MgHgGe2As4 (I-4) by r2SCANh -> volume 24.8 Å³ per atom
rhombohedral sodium tin trichloride (R3c) by vdW-DF -> hole mass (harmonic mean over directions) 1.099 m_e
hexagonal Al$_{4}$MgSr (P6/mmm), ε_[11-20] = -2%, uniaxial by vdW-DF-cx -> density of states within about 0.2 eV of the Fermi level 0.479 states/eV per atom
orthorhombic silicon disulfide, ε_[100] = -1%, uniaxial by rev-vdW-DF2 -> energy relative to the unstrained cell 0.068 meV/atom, uniaxial stress, positive in tension -0.050 GPa
rhombohedral tantalum diselenide (R-3m), ε_[11-20] = -2.25%, uniaxial by DFT-LDA -> lowest optical phonon at the zone centre (negative if imaginary) 153.9 cm⁻¹
orthorhombic PtScMg (Cmcm), -1.5% (001) biaxial strain by PET-OMat-S (machine-learned potential) -> volume 18.6 Å³ per atom
monoclinic ordered AgCdI$_{2.5}$Cl$_{0.5}$ (Cm) by r2SCAN meta-GGA -> calculated band gap 2.13 eV
tetragonal ordered GaSb$_{0.2}$As$_{0.8}$ (I-4m2) by HISS -> calculated smallest direct gap 1.410 eV, hole mass (harmonic mean over directions) 0.156 m_e
ZrSnSe4 (P-1) by rVV10 -> volume 26.8 Å³ per atom
monoclinic HfMg$_{2}$O$_{4}$ (C2/m), -0.75% (100) biaxial strain by HSE06+BSE -> binding energy of the lowest direct exciton 0.586 eV, energy of the lowest bright exciton 4.986 eV, refractive index at 589 nm with excitons 1.895
trigonal CrAu$_{2}$O$_{2}$ (P-3m1) by r2SCAN meta-GGA -> lowest optical phonon at the zone centre (negative if imaginary) 15.81 cm⁻¹
tetragonal PbBeSb$_{2}$ (I-42d) by GGA-PBEsol -> bulk modulus 47 GPa
Cu4SSeTe2 (P3m1), +3% biaxial strain in the (10-10) plane by SCAN+rVV10 -> density of states within about 0.2 eV of the Fermi level 0.719 states/eV per atom
monoclinic HfSnK$_{2}$Se$_{4}$ (P2/m) by HISS+SOC -> volume 28.2 Å³ per atom
tetragonal Al$_{3}$Cu$_{3}$NbTa (P4mm), +3% equibiaxial strain in (001), other strain components zero by HSE06 hybrid DFT -> calculated band gap 0.00 eV
tetragonal Pt$_{3}$Ge (I4/mcm) by SevenNet-0 (machine-learned potential) -> volume 15.7 Å³ per atom
monoclinic PtSSe (P2/m) by HSE06+D3(BJ) (remark: doubtful: it relaxed to a cell whose proportions differ from the given one's by over 8%) -> volume 18.2 Å³ per atom
AgIn2SbTe2 (I-4m2) by rVV10 -> shear modulus (Hill average) 13.07 GPa, Young's modulus (Hill average) 35.16 GPa, elastic constant C11 59.03 GPa, elastic constant C12 22.46 GPa, elastic constant C13 32.41 GPa, elastic constant C33 47.69 GPa
LaY2NC2 (P-3m1) by r2SCAN meta-GGA -> volume 17.1 Å³ per atom
CsCl-type MgAu, +2.25% equibiaxial strain in (001), other strain components zero by MACE-MPA-0 (machine-learned potential) (remark: without LO-TO splitting) -> top optical phonon 164 cm⁻¹
trigonal In$_{3}$Cu$_{2}$ (P-3m1), keeping the Pd$_{2}$In$_{3}$ lattice by HSE06 hybrid DFT -> calculated band gap 0.00 eV
rhombohedral ZrTl$_{3}$Y$_{3}$Te$_{8}$ (R-3m) by PET-OMAD-S (machine-learned potential) -> elastic constant C44 23.58 GPa, Poisson's ratio (Hill average) 0.226, longitudinal speed of sound in a polycrystal 2.904 km/s, transverse speed of sound in a polycrystal 1.728 km/s, elastic Debye temperature 176.0 K
orthorhombic ordered Sn$_{0.125}$Si$_{0.875}$ (Pmm2), P = 0.5 GPa by LAK -> volume 22.0 Å³ per atom
trigonal Al$_{3}$CuTi$_{2}$ (P3m1) by r2SCAN meta-GGA -> density of states within about 0.2 eV of the Fermi level 0.598 states/eV per atom
tetragonal Ag$_{2}$SrS$_{2}$ (I4$_{1}$/amd), ε_[110] = +2%, uniaxial by PET-OMat-S (machine-learned potential) -> volume 24.7 Å³ per atom
trigonal AlAsSiS (P3m1) by r2SCAN+D3(BJ) -> volume 22.4 Å³ per atom
tetragonal BaLiSeH (P4/nmm) by mBEEF -> volume 23.7 Å³ per atom
cubic ZnPtRhSc (F-43m) by PET-OMat-S (machine-learned potential) -> energy of formation -0.87 eV per atom
orthorhombic ordered In$_{0.5}$Al$_{0.5}$Bi (Pmmn), keeping the InAlSb$_{2}$ lattice by BEEF-vdW -> density of states within about 0.2 eV of the Fermi level 0.433 states/eV per atom
infinite-layer CuSrO$_{2}$ by optPBE-vdW -> lowest optical phonon at the zone centre (negative if imaginary) 140.2 cm⁻¹
monoclinic InLi$_{2}$Na$_{3}$O$_{4}$ (C2) by WC -> volume 14.3 Å³ per atom
cubic CuNi$_{7}$ (Fm-3m), keeping the Pd$_{7}$Cu lattice by EAM (force field) -> lowest optical phonon at the zone centre (negative if imaginary) 35.53 cm⁻¹